DFT results

According to HISS, the (101) surface of Y3Ni2Zn (space group P4/mmm) (9.7 Å film) has a DOS near EF (about ±0.2 eV) of 0.432 states/eV per atom.
At the WC level, the (010) V3Al surface (space group Cmmm) (d_slab = 6.4 Å) shows a DOS near EF (about ±0.2 eV) of 1.060 states/eV per atom.
According to r2SCAN meta-GGA, the (11-20) surface of Ta4C2N (space group R-3m) (4.7 Å film) has a DOS near EF (about ±0.2 eV) of 0.536 states/eV per atom.
At the r2SCAN meta-GGA level, the (11-20) ScAuIn surface (space group P-6m2) (d_slab = 4.7 Å) (remark: doubtful) shows a DOS near EF (about ±0.2 eV) of 1.209 states/eV per atom.
According to HISS, the (110) Nb2MoCo surface (space group Fm-3m) (d_slab = 6.6 Å) has a DOS near EF (about ±0.2 eV) of 0.435 states/eV per atom, a degree of spin polarisation around EF of 0.07 % and a maximum atom-resolved spin moment of 1.957 μ_B.
At the rSCAN level, the (110) Heusler Co2MnGa surface (d_slab = 4.0 Å) shows a DOS near EF (about ±0.2 eV) of 0.892 states/eV per atom, a degree of spin polarisation around EF of -53.36 % and a maximum atom-resolved spin moment of 3.551 μ_B.
At the HISS+SOC level, Co2ZrGe2 (space group I4/mmm) shows a DOS near EF (about ±0.2 eV) of 0.315 states/eV per atom.
According to HISS, the (100) D022 MoNi3 surface (space group I4/mmm) (d_slab = 5.3 Å) has a DOS near EF (about ±0.2 eV) of 0.524 states/eV per atom.
According to DFT (PBEsol), the (100) surface of BaPd2GeAs (space group I4/mmm) (4.4 Å film) has a DOS near EF (about ±0.2 eV) of 1.024 states/eV per atom.
According to r2SCAN+rVV10, the (010) Ti3MoCo2Si3 surface (space group Amm2) (d_slab = 16.1 Å) has a DOS near EF (about ±0.2 eV) of 0.660 states/eV per atom.
According to HSE06 hybrid DFT, a thin (110)-oriented layer of MoRu2Al (approx. thickness 8 Å, Cu instead of the outermost Ru) has a DOS near EF (about ±0.2 eV) of 0.417 states/eV per atom.
At the HSE06 hybrid DFT level, the (10-10) surface of Y6FeSn2 (space group P-62m) (7.0 Å film) shows a DOS near EF (about ±0.2 eV) of 0.457 states/eV per atom, a degree of spin polarisation around EF of 11.05 % and a maximum atom-resolved spin moment of 2.872 μ_B.